First-principles data

- Cu2Au5Ga in I4/mmm: DFT (r2SCAN) plasma energy 6.69 eV, v$_F$,rms 9.55 ×10⁵ m/s, product of resistivity and mean free path 11.1 ×10⁻¹⁶ Ω m², minimum plasma frequency 6.53 eV, maximum plasma energy ħω_p 6.99 eV, ρ × λ (best axis) 10.3 ×10⁻¹⁶ Ω m²
- tetragonal Mn$_2$Si$_2$Zr in I4/mmm: DFT (r2SCAN) plasma energy 4.18 eV, v$_F$,rms 4.76 ×10⁵ m/s, product of resistivity and mean free path 14.7 ×10⁻¹⁶ Ω m², minimum plasma frequency 3.77 eV, maximum plasma energy ħω_p 4.88 eV, ρ × λ (best axis) 12.1 ×10⁻¹⁶ Ω m²
- orthorhombic AgBaCaZn in Amm2: DFT (r2SCAN) plasma energy 3.52 eV, v$_F$,rms 4.65 ×10⁵ m/s, product of resistivity and mean free path 20.0 ×10⁻¹⁶ Ω m², minimum plasma frequency 2.73 eV, maximum plasma energy ħω_p 3.98 eV, ρ × λ (best axis) 16.9 ×10⁻¹⁶ Ω m²
- orthorhombic Cu$_3$GdIn$_3$Y$_2$ in Amm2: DFT (r2SCAN) plasma energy 3.11 eV, v$_F$,rms 4.49 ×10⁵ m/s, product of resistivity and mean free path 25.4 ×10⁻¹⁶ Ω m², minimum plasma frequency 2.05 eV, maximum plasma energy ħω_p 4.39 eV, ρ × λ (best axis) 14.1 ×10⁻¹⁶ Ω m²
- tetragonal Au$_4$GeSr$_2$Zn$_3$ in P-4m2: DFT (r2SCAN) plasma energy 4.18 eV, v$_F$,rms 6.65 ×10⁵ m/s, product of resistivity and mean free path 20.3 ×10⁻¹⁶ Ω m², minimum plasma frequency 2.69 eV, maximum plasma energy ħω_p 4.75 eV, ρ × λ (best axis) 15.6 ×10⁻¹⁶ Ω m²
- cubic AlMgPtRh in F-43m: DFT (r2SCAN) plasma energy 5.56 eV, v$_F$,rms 6.05 ×10⁵ m/s, product of resistivity and mean free path 13.1 ×10⁻¹⁶ Ω m²
- orthorhombic AlMg$_5$Sc$_2$ in Amm2: DFT (r2SCAN) plasma energy 3.53 eV, v$_F$,rms 4.15 ×10⁵ m/s, product of resistivity and mean free path 18.4 ×10⁻¹⁶ Ω m², minimum plasma frequency 3.40 eV, maximum plasma energy ħω_p 3.70 eV, ρ × λ (best axis) 16.3 ×10⁻¹⁶ Ω m²
- Zr2TcPd in Fm-3m: DFT (r2SCAN) plasma energy 5.28 eV, v$_F$,rms 5.14 ×10⁵ m/s, product of resistivity and mean free path 9.36 ×10⁻¹⁶ Ω m²
- orthorhombic Ba$_3$O$_7$Ru$_2$ in Cmmm: r2SCAN+rVV10 plasma energy 2.73 eV, v$_F$,rms 4.97 ×10⁵ m/s, product of resistivity and mean free path 33.3 ×10⁻¹⁶ Ω m², minimum plasma frequency 0.13 eV, maximum plasma energy ħω_p 3.42 eV, ρ × λ (best axis) 22.0 ×10⁻¹⁶ Ω m²
- monoclinic ordered Sr$_3$In$_{1.5}$Al$_{0.5}$ in P2$_1$/m: DFT (r2SCAN) plasma energy 0.81 eV, v$_F$,rms 2.00 ×10⁵ m/s, product of resistivity and mean free path 177 ×10⁻¹⁶ Ω m², minimum plasma frequency 0.69 eV, maximum plasma energy ħω_p 0.87 eV, ρ × λ (best axis) 146 ×10⁻¹⁶ Ω m²
- cubic GaRh$_2$Se$_4$ in Fd-3m: DFT (r2SCAN) plasma energy 1.67 eV, v$_F$,rms 3.64 ×10⁵ m/s, product of resistivity and mean free path 66.3 ×10⁻¹⁶ Ω m²
- orthorhombic NbSbTi in Pnma: DFT (r2SCAN) plasma energy 2.72 eV, v$_F$,rms 3.18 ×10⁵ m/s, product of resistivity and mean free path 22.4 ×10⁻¹⁶ Ω m², minimum plasma frequency 2.37 eV, maximum plasma energy ħω_p 2.96 eV, ρ × λ (best axis) 19.4 ×10⁻¹⁶ Ω m²
- trigonal Mg$_3$Pt$_2$Rh in P-3m1: DFT (r2SCAN) plasma energy 5.47 eV, v$_F$,rms 10.2 ×10⁵ m/s, product of resistivity and mean free path 17.7 ×10⁻¹⁶ Ω m², minimum plasma frequency 5.22 eV, maximum plasma energy ħω_p 5.59 eV, ρ × λ (best axis) 16.9 ×10⁻¹⁶ Ω m²
- monoclinic AgPdSb$_4$ in P2$_1$/c: DFT (r2SCAN) plasma energy 4.07 eV, v$_F$,rms 5.55 ×10⁵ m/s, product of resistivity and mean free path 17.6 ×10⁻¹⁶ Ω m², minimum plasma frequency 4.01 eV, maximum plasma energy ħω_p 4.12 eV, ρ × λ (best axis) 17.2 ×10⁻¹⁶ Ω m²
- cubic Cr$_3$Pt in Pm-3n: DFT (r2SCAN) plasma energy 2.16 eV, v$_F$,rms 2.10 ×10⁵ m/s, product of resistivity and mean free path 23.7 ×10⁻¹⁶ Ω m²
- Mn2Pd4AlSn in R-3m: DFT (r2SCAN) plasma energy 5.80 eV, v$_F$,rms 7.69 ×10⁵ m/s, product of resistivity and mean free path 12.0 ×10⁻¹⁶ Ω m², minimum plasma frequency 5.45 eV, maximum plasma energy ħω_p 5.97 eV, ρ × λ (best axis) 11.3 ×10⁻¹⁶ Ω m²